First-principles data

* zinc monoxide (ZnO), N–Ag defect pair (N_O–Ag_Zn), charge -1, spin 1/2, about C3v symmetry, nucleus: Zn with 4 O at 1.97 to 2.01 Å, 2.96 Å from the atom with the most spin: r²SCAN on HSE06 geometries (remark: the isotropic part lacks core polarization) isotropic ⁶⁷Zn hyperfine coupling a -1.62 MHz, axial ⁶⁷Zn hyperfine coupling b (A∥ = a + 2b) 0.31 MHz